DFT results

| crystal | space group | system | theory | remark | result |
|---|---|---|---|---|---|
| SnGa₂AuSr(100) slab | Imm2 | 4.4 Å thick layer | PBEsol | doubtful | density of electronic states g(E) within roughly 0.2 eV on either side of the Fermi level 0.474 states/eV per atom |
| Sn₂ZnBa | Cmcm | - | mBEEF | - | density of electronic states g(E) within roughly 0.2 eV on either side of the Fermi level 0.283 states/eV per atom |
| Ca2Au2Zn | - | (100) film, about 11 Å thick (on the ordered crystal's own axes) | LDA | doubtful | density of electronic states g(E) within roughly 0.2 eV on either side of the Fermi level 0.437 states/eV per atom |
| Rh₂Ir₇(0001) slab | P3̄1m | 13.2 Å thick layer | BEEF-vdW | - | density of electronic states g(E) within roughly 0.2 eV on either side of the Fermi level 1.244 states/eV per atom |
| Cu₃Zr(0001) slab | P6₃/mmc | 10.4 Å thick layer | r2SCAN+SOC | - | density of electronic states g(E) within roughly 0.2 eV on either side of the Fermi level 0.727 states/eV per atom |
| Au6Cu5In | - | (001) film, about 13 Å thick ({110} on the underlying cubic axes), with Pt for the outermost Au | HSE06 | - | density of electronic states g(E) within roughly 0.2 eV on either side of the Fermi level 0.243 states/eV per atom |
| Ga₃La(010) slab | C2/m | 10.6 Å thick layer | LDA | - | density of electronic states g(E) within roughly 0.2 eV on either side of the Fermi level 0.418 states/eV per atom |
| Al₂Ru₃Mo | P4/mmm | - | LDA | - | density of electronic states g(E) within roughly 0.2 eV on either side of the Fermi level 0.649 states/eV per atom |
| Hf2TiRh3 | P4/mmm | (101) surface, 8.8 Å film | r2SCAN | - | density of electronic states g(E) within roughly 0.2 eV on either side of the Fermi level 0.840 states/eV per atom |
| AlPt₄Sc₂Si(010) slab | Amm2 | 5.3 Å thick layer | r2SCAN | doubtful | density of electronic states g(E) within roughly 0.2 eV on either side of the Fermi level 0.538 states/eV per atom |
| NiTiZr₂(110) slab | P4mm | 4.4 Å thick layer | AM05 | - | density of electronic states g(E) within roughly 0.2 eV on either side of the Fermi level 1.278 states/eV per atom |
| ThCr2Si2-type Ru₂BaAs₂(101) slab | - | 11.8 Å thick layer | PBEsol | - | density of electronic states g(E) within roughly 0.2 eV on either side of the Fermi level 0.671 states/eV per atom |
| AlCu₅Ni₆(001) slab | Immm | 10.7 Å thick layer | r2SCAN | - | density of electronic states g(E) within roughly 0.2 eV on either side of the Fermi level 0.932 states/eV per atom |
| MoNi2Si2 | P4/mbm | (100) surface, 10.1 Å film | HISS | - | density of electronic states g(E) within roughly 0.2 eV on either side of the Fermi level 0.364 states/eV per atom |
| Zn₅Hf₄Sc | P4/mmm | - | r2SCAN | - | density of electronic states g(E) within roughly 0.2 eV on either side of the Fermi level 0.475 states/eV per atom |
| Bi₂In₃La(001) slab | C2/c | 13.8 Å thick layer | WC | doubtful | density of electronic states g(E) within roughly 0.2 eV on either side of the Fermi level 0.428 states/eV per atom |
| RhY₂Si₂(010) slab | C2/m | 8.3 Å thick layer | r2SCAN+D3(BJ) | - | density of electronic states g(E) within roughly 0.2 eV on either side of the Fermi level 0.657 states/eV per atom |
| Ca2Rh | I4/mcm | - | OFR2 | - | density of electronic states g(E) within roughly 0.2 eV on either side of the Fermi level 0.576 states/eV per atom |
| TaW2B4 | Immm | - | rev-vdW-DF2 | - | density of electronic states g(E) within roughly 0.2 eV on either side of the Fermi level 0.304 states/eV per atom |
| SnAu₂Ba(112̄0) slab | R3̄m | 11.9 Å thick layer | r2SCAN | - | density of electronic states g(E) within roughly 0.2 eV on either side of the Fermi level 0.407 states/eV per atom |
| Ni₅Pd₇ | - | (100) film, approximately 11 Å thick | BEEF-vdW | - | density of electronic states g(E) within roughly 0.2 eV on either side of the Fermi level 1.504 states/eV per atom; spin polarization P close to the Fermi level -70.82 %; max. atomic spin moment ms 0.856 μB |
| Sc2HfGa | - | (110) film, about 9 Å thick (on the ordered crystal's own axes) | HSE06 | - | density of electronic states g(E) within roughly 0.2 eV on either side of the Fermi level 0.787 states/eV per atom |
| Nb₂Ta₄C₅(110) slab | C2/m | 13.5 Å thick layer | PBEsol | - | density of electronic states g(E) within roughly 0.2 eV on either side of the Fermi level 0.422 states/eV per atom |
| Ti₂Se₃(010) slab | P2₁/m | 5.3 Å thick layer | PBEsol | - | density of electronic states g(E) within roughly 0.2 eV on either side of the Fermi level 0.683 states/eV per atom |
| RhIr₄(110) slab | I4/m | 4.3 Å thick layer | r2SCAN+SOC | - | density of electronic states g(E) within roughly 0.2 eV on either side of the Fermi level 1.665 states/eV per atom |
| Sn₃PtRh₂La₃(101̄0) slab | P6̄2m | 6.5 Å thick layer | vdW-DF2 | - | density of electronic states g(E) within roughly 0.2 eV on either side of the Fermi level 0.725 states/eV per atom |
| CaScZnGa | F-43m | (110) surface, 9.7 Å film | HSE06 | - | density of electronic states g(E) within roughly 0.2 eV on either side of the Fermi level 0.470 states/eV per atom |
| Pd4Au3Sn | I4/mmm | (100) surface, 6.3 Å film | HSE06 | - | density of electronic states g(E) within roughly 0.2 eV on either side of the Fermi level 0.251 states/eV per atom |
| AgAuHf(110) slab | P4/mmm | 5.0 Å thick layer | r2SCAN | - | density of electronic states g(E) within roughly 0.2 eV on either side of the Fermi level 0.517 states/eV per atom |
| CuRbTe₃(001) slab | C2/c | 15.4 Å thick layer | optB88-vdW | - | density of electronic states g(E) within roughly 0.2 eV on either side of the Fermi level 0.400 states/eV per atom |
| NiCo₅Fe₆(101̄0) slab | P3̄m1 | 6.9 Å thick layer | PBEsol | - | density of electronic states g(E) within roughly 0.2 eV on either side of the Fermi level 0.798 states/eV per atom; spin polarization P close to the Fermi level -59.57 % |
| GaNbZr(100) slab | I4/mmm | 5.7 Å thick layer | HSE06 | - | density of electronic states g(E) within roughly 0.2 eV on either side of the Fermi level 0.855 states/eV per atom |